Within WC, HfZr2TiS4O4 (C2) (remark: doubtful: the cell and its end members may not have kept one structure) is found to have a mixing energy relative to HfZr2TiO8 and HfZr2TiS8 in the C222 structure of 194.3 meV/atom.